Within r2SCAN+rVV10, Hg2AsBr in I-42d is found to have a theoretical band gap of 0.2 eV. Y2NiRh3Ge4 in P-4m2 was studied in r2SCAN, where its gain of a spin spiral over the lowest collinear order equals 0.0 meV per magnetic atom, its angle from collinear of the spiral's nearest spins that turn equals 0.00 ° and its twist of the spin spiral equals 0 ° per nm. Sc2O3 in R-3c (spin-unpolarized) was studied in r2SCAN+U, where its formation energy equals -3.9 eV per atom. Experimentally, Sc2O3 (cubic, Ia-3) has a formation enthalpy of -1908.3 kJ/mol (298 K). YIn4N5 in P63mc was studied in r2SCAN, where its formation energy equals -0.4 eV per atom. Within r2SCAN, Sc2TaWFe8 in P3m1 is found to have a volume of 14 Å³ per atom. LuCr2Ga4 in I4/mmm was studied in r2SCAN, where its largest atomic moment equals 3.08 μB, its magnetisation equals 0.00 T, its size of the spin polarisation at Fermi level equals 0.00 % and its lead of parallel spins over the best other order equals -182 meV per magnetic atom. Er(OH)Se in Pnma was studied in r2SCAN+rVV10 (remark: 4f moments left out), where its magnetic moment equals 0.0 μB per atom. HfSnO3 in R-3 was studied in r2SCAN, where its volume equals 18 Å³ per atom. Within r2SCAN, the (110) surface of Cs3PdPb4 in Pmmn is found to have a work function of 1.8 eV. CsGa3Te8Cl12 in R32 was studied in HSE06, where its theoretical band gap equals 2.2 eV. Within r2SCAN+rVV10, NbFe2C2 in P-1 is found to have a theoretical band gap of 0.0 eV. CoSiTe4 in P2/m was studied in HSE06+D3, where its volume equals 22 Å³ per atom. Within HSE06, Li4NbO5 in P1 is found to have a theoretical least direct gap of 5.37 eV. Within PBEsol+DMFT at 600 K, paramagnetic, Sr3Co2O6 in Ccce is found to have a largest instantaneous local moment along one axis by DMFT of 3.67 μB, a paramagnet's largest lasting local moment along one axis by DMFT of 3.60 μB and a gap of the paramagnet by DMFT of 1.9 eV. Within r2SCAN, Hf2TaC2N in P4/nmm is found to have a magnetic moment of 0.0 μB per atom. Within r2SCAN+rVV10, ErYO2(SeO4) in Cc is found to have a volume of 13 Å³ per atom.